Simulation summary

[r2SCAN+rVV10] α-cristobalite SiO2(101) surface with 4.9 single silanol groups/nm², reaction Al-O-H* + SiH(NMe2)3 → Al-O-SiH(NMe2)2* + HNMe2 (next cycle's ligand exchange; following O-H* + AlMe3 → O-AlMe2* + CH4 and then O-AlMe2* + H2O → O-AlMe(OH)* + CH4 and then O-AlMe(OH)* + H2O → O-Al(OH)2* + CH4; the grafted Al is bonded to one O and one OH of the surface), computational cell spanning 1.63 nm^2 (remark: not checked against measurements; the starting surface has a lower form): pre-reaction adsorption energy (negative = energetically favorable) = -1.10 eV, energy of reaction ΔE_r (reactants and products both separated) = -0.94 eV, ΔE from infinitely separated reactants to infinitely separated products for the best of the sites tested = -1.49 eV, reaction energy ΔE_r before product desorption, referenced to the separated reactants = -1.41 eV, energy required to desorb the gaseous product = 0.48 eV